Calculated properties

RbLi2Bi in Pmmn, #59
functional: HSE06 hybrid DFT
E_form: -0.57 eV per atom

TiIrBi in F-43m, #216
functional: DFT-LDA
theoretical minimum direct energy gap: 0.794 eV

Ti2Sn in P63/mmc, #194
functional: r2SCAN meta-GGA
D(E) averaged from about 0.2 eV below to about 0.2 eV above EF: 0.471 states/eV per atom
Hill shear modulus: 66.77 GPa
modulus of elasticity (Hill average): 169.6 GPa
elastic tensor component C11: 225.1 GPa
elastic tensor component C12: 105.5 GPa
elastic tensor component C13: 45.68 GPa

β-ZrSi in Cmcm
functional: N12-SX
theoretical bandgap energy: 0.00 eV
measured: ZrSi (phase not stated): band gap 0 eV (metallic, no gap)

GaAl5SbAs5 in P3m1
functional: DFT (PBEsol)
remark: without LO-TO splitting
maximum zone-center phonon frequency (no LO-TO splitting): 380 cm-1

Ta8Si3Ge in P422, #89
functional: DFT-LDA
cell volume per atom: 15.7 A^3/atom

CuPt4 in I4/m
functional: EAM (force field)
Hill shear modulus: 73.70 GPa
modulus of elasticity (Hill average): 202.8 GPa
elastic tensor component C11: 353.2 GPa
elastic tensor component C12: 221.9 GPa
elastic tensor component C13: 240.2 GPa
elastic tensor component C33: 342.6 GPa

Ba2NH in R3m
functional: HSE06 hybrid DFT
theoretical minimum direct energy gap: 2.362 eV

CdIn2Te4 in I4/m, #87
functional: HSE06 hybrid DFT
theoretical bandgap energy: 1.32 eV
measured: CdIn2Te4 (I-4): band gap 1.15 eV (indirect)

A15 Ta3Au in Pm-3n, +1% biaxial strain in the (001) plane
functional: MACE-MPA-0 (machine-learned potential)
frequency of the lowest Γ-point optical mode (negative values denote imaginary frequencies): 53.04 cm-1

Ti3S2Se4 in P3m1, #156, -0.5% (0001) biaxial strain
functional: optB88-vdW
cell volume per atom: 21.5 A^3/atom

Hf2CrIn in P4/mmm, #123
functional: PET-OMat-S (machine-learned potential)
remark: without LO-TO splitting
maximum zone-center phonon frequency (no LO-TO splitting): 198 cm-1